Calculated properties

Calculations on gaseous SnCl2 (name: tin dichloride) with binary-encounter-Bethe (BEB) theory on Hartree-Fock orbitals with an ωB97M-V threshold yield a maximum total electron-impact ionization cross section of 10.3 Å².
Calculations on gaseous AsH2(NCO) (name: (isocyanato)arsine) with binary-encounter-Bethe (BEB) theory on Hartree-Fock orbitals with an ωB97M-V threshold (remark: not checked against measurements) yield a maximum total electron-impact ionization cross section of 8.24 Å² and an electron energy at the ionization cross section maximum of 78 eV.
With binary-encounter-Bethe (BEB) theory on Hartree-Fock orbitals with an ωB97M-V threshold, we obtain for gaseous CuMe2 (name: dimethylcopper) (remark: not checked against measurements; its ionization threshold is unsure; Hartree-Fock's electronic state may differ from DFT's) a maximum total electron-impact ionization cross section of 9.29 Å² and an electron energy at the ionization cross section maximum of 76 eV.
With binary-encounter-Bethe (BEB) theory on Hartree-Fock orbitals with an ωB97M-V threshold, we obtain for gaseous Ir(CO)(PMe3) (name: carbonyl(trimethylphosphine)iridium) (remark: not checked against measurements; Hartree-Fock's electronic state may differ from DFT's) a maximum total electron-impact ionization cross section of 21.3 Å² and an electron energy at the ionization cross section maximum of 74 eV.
With binary-encounter-Bethe (BEB) theory on Hartree-Fock orbitals with an ωB97M-V threshold, we obtain for gaseous Te(NMe2)(OH) (name: (dimethylamido)(hydroxo)tellurium) (remark: not checked against measurements) a maximum total electron-impact ionization cross section of 14.0 Å² and an electron energy at the ionization cross section maximum of 72 eV.
Calculations on gaseous Rh(acac)(C4H6) (name: (acetylacetonato)(butadiene)rhodium) with binary-encounter-Bethe (BEB) theory on Hartree-Fock orbitals with an ωB97M-V threshold (remark: not checked against measurements; Hartree-Fock's electronic state may differ from DFT's) yield a maximum total electron-impact ionization cross section of 28.9 Å² and an electron energy at the ionization cross section maximum of 80 eV.
With binary-encounter-Bethe (BEB) theory on Hartree-Fock orbitals with an ωB97M-V threshold, we obtain for gaseous IrCp(py) (name: (cyclopentadienyl)(pyridine)iridium) (remark: not checked against measurements; Hartree-Fock's electronic state may differ from DFT's) a maximum total electron-impact ionization cross section of 28.6 Å² and an electron energy at the ionization cross section maximum of 76 eV.
Calculations on gaseous MnMe(CO)3 (name: tricarbonyl(methyl)manganese) with binary-encounter-Bethe (BEB) theory on Hartree-Fock orbitals with an ωB97M-V threshold (remark: not checked against measurements; Hartree-Fock's electronic state may differ from DFT's; a ground state's spin is unsure) yield a maximum total electron-impact ionization cross section of 13.8 Å² and an electron energy at the ionization cross section maximum of 94 eV.
Calculations on gaseous AlMe(Me-amd) (name: (N,N'-dimethylacetamidinato)(methyl)aluminium) with binary-encounter-Bethe (BEB) theory on Hartree-Fock orbitals with an ωB97M-V threshold (remark: not checked against measurements) yield a maximum total electron-impact ionization cross section of 20.2 Å² and an electron energy at the ionization cross section maximum of 71 eV.
With binary-encounter-Bethe (BEB) theory on Hartree-Fock orbitals with an ωB97M-V threshold, we obtain for gaseous TaCl2(OMe) (name: dichloro(methoxo)tantalum) (remark: not checked against measurements; Hartree-Fock's electronic state may differ from DFT's; spin-contaminated) a maximum total electron-impact ionization cross section of 15.2 Å² and an electron energy at the ionization cross section maximum of 72 eV.
With binary-encounter-Bethe (BEB) theory on Hartree-Fock orbitals with an ωB97M-V threshold, we obtain for gaseous HfCp2(OMe)2 (name: bis(cyclopentadienyl)dimethoxohafnium) (remark: not checked against measurements; Hartree-Fock's electronic state may differ from DFT's) a maximum total electron-impact ionization cross section of 33.5 Å² and an electron energy at the ionization cross section maximum of 78 eV.
Calculations on gaseous Mo(OMe)3 (name: trimethoxomolybdenum) with binary-encounter-Bethe (BEB) theory on Hartree-Fock orbitals with an ωB97M-V threshold (remark: not checked against measurements; Hartree-Fock's electronic state may differ from DFT's) yield a maximum total electron-impact ionization cross section of 17.3 Å² and an electron energy at the ionization cross section maximum of 85 eV.
With binary-encounter-Bethe (BEB) theory on Hartree-Fock orbitals with an ωB97M-V threshold, we obtain for gaseous CHF2CF2CHF2 (name: 1,1,2,2,3,3-hexafluoropropane) (remark: its ionization threshold is unsure) a maximum total electron-impact ionization cross section of 10.2 Å².
With binary-encounter-Bethe (BEB) theory on Hartree-Fock orbitals with an ωB97M-V threshold, we obtain for gaseous InH2(OMe) (name: dihydrido(methoxo)indium) (remark: not checked against measurements) a maximum total electron-impact ionization cross section of 9.63 Å² and an electron energy at the ionization cross section maximum of 80 eV.
Calculations on gaseous WCl5(PMe3) (name: pentachloro(trimethylphosphine)tungsten) with binary-encounter-Bethe (BEB) theory on Hartree-Fock orbitals with an ωB97M-V threshold (remark: not checked against measurements; its ionization threshold is unsure; Hartree-Fock's electronic state may differ from DFT's) yield a maximum total electron-impact ionization cross section of 30.6 Å² and an electron energy at the ionization cross section maximum of 72 eV.
With binary-encounter-Bethe (BEB) theory on Hartree-Fock orbitals with an ωB97M-V threshold, we obtain for gaseous GeMe3Et (name: ethyltrimethylgermane) (remark: not checked against measurements) a maximum total electron-impact ionization cross section of 17.9 Å² and an electron energy at the ionization cross section maximum of 71 eV.